| Formula | Case | Functional | Remark | NQCC C_Q for ¹⁷O [MHz] |
|---|---|---|---|---|
| amorphous InGaZnO4 cooled from the melt at 3 K/ps | O atom (bonded to 3 Ga; 2.54 Å from the defect) at an O vacancy (charge +2; the missing O was bonded to 2 Ga and 1 Zn; nearest metals Ga at 1.9 Å, Ga at 2.0 Å, Zn at 2.7 Å, Zn at 2.8 Å and Zn at 3.2 Å) | LAK on r2SCAN geometries | such values missed their lab check; a learned potential made the glass | 4.75 |
| a-InGaO (In:Ga = 3:1) | O atom (bonded to 2 In and 1 Ga; 3.64 Å from the defect) at interstitial H (charge +1; as a hydroxyl; nearest metals Ga at 2.4 Å, In at 2.5 Å, Ga at 2.5 Å, In at 2.6 Å and In at 3.3 Å) | LAK on r2SCAN geometries | such values missed their lab check; a learned potential made the glass | 5.90 |
| amorphous mixed oxide of indium, gallium and zinc in the atomic proportions 3:1:2 | O atom (bonded to 2 Ga and 1 Zn; 2.99 Å from the defect) at an O vacancy holding one H (charge +1; as H on metal; the missing O was bonded to 2 In and 2 Zn; nearest metals Zn at 1.8 Å, In at 2.1 Å, In at 2.5 Å, Zn at 2.6 Å and In at 3.1 Å) | LAK on r2SCAN geometries | such values missed their lab check; a learned potential made the glass | 4.99 |